First-principles data

tetragonal CBrN [#107] | RPA@r2SCAN | E_f 0.47 eV atom⁻¹ [measured: CBrN (Pmmn): formation enthalpy = 33.58 kcal/mol (298 K)]
tetragonal SrCu2GeO4 [#121] | SevenNet-l3i5 (machine-learned potential) | E_f -1.46 eV atom⁻¹
tetragonal ordered Mg0.5Cd0.5Y3Si2 [#123] | DFT (LDA) (remark: doubtful: it includes the strain energy of another functional's geometry) | E_f -0.46 eV atom⁻¹
Ga2TeSe [P-3m1], P-3m1 order with 17% unlike pairs | rev-vdW-DF2 | E_f -0.42 eV atom⁻¹
tetragonal MgPt2Al [#123] | MS-PBEl | E_f -1.03 eV atom⁻¹
Y2CuAgSe4 [Pm] | MACE-MPA-0 (machine-learned potential) | E_f -1.22 eV atom⁻¹
monoclinic Cu2TiTe3 [#11] | HSE06+D3(BJ) | E_f -0.46 eV atom⁻¹
hexagonal Mn2Ir3Ge [#194] | DFT (LDA) (remark: not the ground state; doubtful: it includes the strain energy of another functional's geometry) | E_f 0.28 eV atom⁻¹
rhombohedral CaLa2ZrO6 [#148] | MACE-MPA-0 (machine-learned potential) | E_f -3.48 eV atom⁻¹
Na6H4ClF [C2/m] | DFT-PBEsol | E_f -0.86 eV atom⁻¹
monoclinic Rh2Pt4In7Sn [#6] | DFT (LDA) (remark: doubtful: it includes the strain energy of another functional's geometry) | E_f -0.30 eV atom⁻¹
TiCrIr6 [P-6m2] | DFT-HSE06 | E_f -0.39 eV atom⁻¹